Calculated properties

## alpha-quartz silicon dioxide, Nb$_\text{Si}$ defect, charge -1, spin 1, about C2 symmetry, nucleus: Nb with 4 O at 1.97 to 2.02 Å, part of the defect and with the most spin
PBEsol on HSE06 geometries results
remark: not checked against measurements
⁹³Nb quadrupole coupling constant e²Qq/h: -73.8 MHz

## c-elemental silicon, Nb$_\text{i}$ defect, charge +2, spin 3/2, about Td symmetry, nucleus: Nb with 10 Si at 2.49 to 2.79 Å, part of the defect and with the most spin
DD-PBE0 on HSE06 geometries results
remark: not checked against measurements; sensitive to the k-mesh
⁹³Nb quadrupole coupling constant e²Qq/h: 0.00 MHz